Pd₃Pt₄Zn (C2/m, #12) was studied in DFT-r2SCAN, where its DOS(E_F) (with SOC) equals 1.15 per eV per atom.
Within DFT-r2SCAN, VNi₁₅Cu₄ (P4/mmm, #123) is found to have a V-3d N(E_F) per eV per V atom of 0.82, a Ni-3d N(E_F) per eV per Ni atom of 0.81 and a Cu-3d N(E_F) per eV per Cu atom of 0.25.
Sc2Ni6C (P4/mmm) was studied in DFT-r2SCAN, where its L* value equals 79, its a* (CIELAB colour) equals 1, its b* coordinate in CIELAB colour space equals 8 and its metric chroma C*_ab equals 8.
Sc₂CSb (R3̄m, #166) was studied in DFT-r2SCAN, where its antimony electric field gradient (V_zz) equals -34.3 ×10²¹ V/m², its asymmetry parameter of the electric field gradient at Sb equals 0.00, its modulus of the antimony nuclear quadrupole coupling e²Qq/h equals 450 MHz and its max. NQR freq. (Sb) equals 135 MHz.
HfZr₂N₃ (P3̄m1, #164) was studied in DFT-r2SCAN, where its Hf-5d N(E_F) per eV per Hf atom equals 0.39, its Zr-4d N(E_F) per eV per Zr atom equals 0.56 and its N-2p N(E_F) per eV per N atom equals 0.11.
Within r2SCAN+rVV10, rhombohedral Sb₂Se₃ is found to have an energy separation between the two highest valence bands of 1.58 eV.
Within r2SCAN+rVV10 shifted to the HSE06 gap, Ba₄CaSe₅ (R3̄m, #166) is found to have a refractive index perpendicular to the c axis at 589 nm of 2.33 and a refractive index along the c axis at 589 nm of 2.34.
Within r2SCAN+U, Ba₃YFe₂O₈ (P3̄m1, #164) is found to have a logarithmic volume derivative of the magnetic moment of 0.04 and a hydrostatic bulk modulus of 83.5 GPa.